intermetallic NaYPb (F-43m)
functional: r2SCAN
energy relative to competing phases: 147 meV per atom

KNiF6 (potassium nickel fluoride) (R-3m)
functional: r2SCAN+U
largest site-resolved magnetic moment: 2.33 μB
magnetization: 0.53 T

RaMn2ThO6 (radium manganese thorium oxide) (Pmc21)
functional: r2SCAN
E_f: -2.86 eV atom⁻¹

BaMnO2 (barium manganese oxide) (P3121)
functional: HSE06
theoretical band gap: 2.31 eV